First-principles data

1. Ta<sub>2</sub>Mn<sub>4</sub>O<sub>9</sub> [P-3c1]: r²SCAN+U volume 11.7 Å^3/atom
2. Al<sub>7</sub>In<sub>8</sub>CuO<sub>24</sub> [P-6m2]: r²SCANh volume 10.8 Å^3/atom